crystal & case & method & remark & E$_a$ relative to separately adsorbed reactants [eV] \\
\hline
reaction of adsorbed SiF with adsorbed H to form adsorbed HF and adsorbed Si on iridium (111) & - & rev-vdW-DF2 & this method missed its lab check & 2.29 \\
reaction CH$_3$C* + O* → CH$_2$C* + OH* on the Ru(10-11) surface & - & optB88-vdW//rev-vdW-DF2 & the same calculation in rev-vdW-DF2 missed its lab check & 1.51 \\
reaction CCHCHCHCC* + O* → CCCHCHCC* + OH* on the Mo(111) surface & - & r²SCAN+rVV10//rev-vdW-DF2 & the same calculation in rev-vdW-DF2 missed its lab check & 1.41 \\
the reaction Rh(EtCp)(chd)* + O* → Rh(EtCp)* + cyclo[CH(O)CH2CH2CHCHCH]* on Rh(111) & chd: 1,3-cyclohexadiene & rev-vdW-DF2 & this method missed its lab check; the path may rise further; only an estimate, as no saddle converged & 0.79 \\
surface reaction H$_2$O(ads) + Br(ads) → HBr(ads) + OH(ads) on Si-terminated hexagonal MoSi$_2$(10-11) & - & rev-vdW-DF2 & this method missed its lab check; the surface itself rearranges & 0.54 \\
the reaction BH3* + Cl* → BH2* + HCl* on Cu(111) & - & r²SCAN+rVV10//rev-vdW-DF2 & the same calculation in rev-vdW-DF2 missed its lab check; the top lies below the separated reactants or products & 1.93 \\